Calculations on SrLaAuS$_3$ (Cmcm) with r²SCAN yield a calculated electronic band gap of 1.97 eV.
With HSE, we obtain for SrBeAs$_2$ (Fmm2) a calculated electronic band gap of 0.00 eV.
Calculations on Th2N2Se (P63/mmc) with HSE yield a calculated electronic band gap of 2.32 eV.
Calculations on Ca$_2$CuGe$_3$ (Fmmm) with r²SCAN yield a calculated electronic band gap of 0.00 eV.
With HSE, we obtain for C$_{18}$H$_{38}$Cl$_4$CrO$_4$Zn$_2$ (P$\bar{1}$) a calculated electronic band gap of 3.64 eV.
With HSE, we obtain for La$_2$CrTaN$_5$ (P2$_1$) a calculated electronic band gap of 1.11 eV.
Calculations on VAsO$_2$Cl (P2$_1$/m) with r2SCAN+U yield a calculated electronic band gap of 2.84 eV.
Calculations on Cs3KTh2S6 (C2/m) with r2SCAN+rVV10 yield a calculated electronic band gap of 2.33 eV.